Computed values

The Si_Al–Ge_Al pair in alpha-Al2O3 (q = +1, S = 1/2, approximately C1 symmetry) was studied in HSE06 (remark: this charge is never the stable one), where its total spin population on the Al atoms equals 0.01 electrons, its total spin population on the Ge atoms equals 0.40 electrons, its total spin population on the O atoms equals 0.58 electrons and its total spin population on the Si atoms equals 0.00 electrons.

An O atom (bonded to 4 Al at 1.80 to 2.07 Å; 4.6 Å into the amorphous Al2O3 from the interface) in a stack of Al2O3 on InGa3Zn2O8 (both amorphous) was studied in r2SCAN ΔSCF on HSE06 geometries (remark: atoms' shifts narrowly missed their lab check; one small model of the interface), where its O 1s core-level shift with respect to the mean binding energy in the a-Al2O3 interior equals 0.44 eV.

Within r2SCAN+rVV10//rev-vdW-DF2, an adlayer of cod on Al/Cu-terminated η2-CuAl(001) (axes b < c < a) (1.48 nm² cell, cod: 1,5-cyclooctadiene) (remark: not checked against measurements; a forced packing, past saturation; may be too high, as it was run without spin) is found to have an average E_ads at 3.4 adsorbates/nm², negative for exothermic adsorption of -0.87 eV and an average E_ads at 4.1 adsorbates/nm², negative for exothermic adsorption of -0.22 eV.

Within r2SCAN molecular dynamics, one impact of a neutral 50 eV Ar atom on (0001)-oriented beta-Si3N4 with 6.0 OH plus 6.0 NH per nm² of surface (incidence angle 0° from the normal, closest approach of the incident line 1.51 Å to H 1.1 Å up and 0.44 Å to H 0.5 Å up from the top, substrate temperature 0 K, depths taken below the uppermost host atom, with negative values above it) (remark: one trajectory, not a mean) is found to have a depth of the incident particle at 34.1 fs of 0.12 Å, a depth of the incident particle at 68 fs of 0.39 Å, a depth of the incident particle at 101.6 fs of -0.68 Å, a depth of the incident particle at 138.4 fs of -2.52 Å and a depth of the incident particle at 161.6 fs of -3.76 Å.

the CF3⁺ + Mn(CO)5 + 2e⁻ fragmentation channel of gas-phase Mn(CF3)(CO)5 under electron impact was studied in ωB97M-V//ωB97X-D3(BJ) (remark: not checked against measurements), where its 0 K thermochemical threshold energy equals 11.59 eV.

An O atom (bonded to 3 Ga; 3.46 Å from the defect) at an O vacancy holding two H (charge +2; as one H on metal and a hydroxyl; the missing O was bonded to 2 Ga and 1 Zn; nearest metals Ga at 1.8 Å, Ga at 2.1 Å, Zn at 2.5 Å, Ga at 2.9 Å and Ga at 3.1 Å) in amorphous GaZnO_x (Ga/Zn = 5/1) was studied in LAK on r2SCAN geometries (remark: such values missed their lab check; a learned potential made the glass), where its ¹⁷O quadrupolar coupling constant C_Q equals 5.01 MHz.

An In atom (bonded to 6 O; 2.99 Å from the defect) at interstitial H (charge -1; as H on metal; nearest metals Zn at 1.6 Å, In at 2.4 Å, Ga at 2.9 Å, In at 3.0 Å and In at 3.0 Å) in amorphous indium gallium zinc oxide with an atomic ratio of In:Ga:Zn = 4:1:1 was studied in r2SCAN (remark: such values missed their lab check, which had only other elements; a learned potential made the glass; usually not the lowest form at this charge), where its C_Q (e²qQ/h) of ¹¹⁵In equals -67 MHz and its asymmetry ηQ of the quadrupole coupling tensor equals 0.60.

The O_i–B_Si pair in zincblende Si0.5Ge0.5 (an ordered alloy, charge -1, C1 but nearly Cs symmetry, local vibrational mode: the 4th highest of 6) was studied in r2SCAN (remark: the structure may be metastable in r2SCAN), where its kinetic energy distribution (KED) fraction for the B atom in the defect equals 0.92, its kinetic energy fraction of the mode localized on the larger contributor of the 2 Ge neighbors at 2.15 Å from the defect B equals 0.03, its kinetic energy fraction of the mode localized on the smaller contributor of the 2 Ge neighbors at 2.15 Å from the defect B equals 0.03 and its angle between ⟨110⟩ and the displacement of the defect B atom equals 7 °.

Within r2SCAN on r2SCAN+rVV10 geometries, an N atom (bonded to H, C and Si, and to Hf of the surface; donating an H bond to O; one of 2 alike) of intact adsorbed SiH2(NHtBu)2 on bare monoclinic HfO2(-111) (coverage 0.76 per nm²) (remark: at best metastable, as a reacted form is lower) is found to have a ground-state Bader charge of N of -1.54 e, a Bader charge of N with the core hole (hole charge included) of -1.38 e, a core-hole-induced increase in the adsorbate's Bader electron count (overestimates CT) of 0.20 and a range of initial-state N 1s core-level shifts among like atoms (max − min) of 0.34 eV.

Within optB88-vdW//rev-vdW-DF2, conversion of the ring species cyclo[C(CH2O)CHCHCHCH]* to cyclo[C(CHO)CHCHCHCH]* with release of H* onto Ir(100) (remark: not checked against measurements) is found to have a surface reaction energy ΔE, each adsorbate in its own cell of 0.01 eV.

Within ωB97M-V/SMD//B3LYP-D4, the aqueous cleavage of the B-O bond of BF2-OSi(OH)3 (a cluster model of borosilicate glass) by F⁻ with NH4⁺ (3 extra explicit H2O, [preassociated etchant] = 1 M, associative mechanism) (remark: this method missed its lab check; the change with temperature is unreliable) is found to have a maximum Gibbs energy rise from the reactants or any on- or off-path minimum to a later transition state at 80 °C of 108.0 kJ/mol and a log10 of the Eyring rate constant per bond (s⁻¹) at 80 °C and 1 M preassociated etchant of -3.1.

Y_Mo–V_Te complex in free-standing monolayer 2H-MoTe2 was studied in HSE06 (remark: the spin is unsure; may be a broken-symmetry spin state; such sites, shapes and spins missed their lab check), where its μ_spin, net, at charge +1 equals 0.0 μ_B.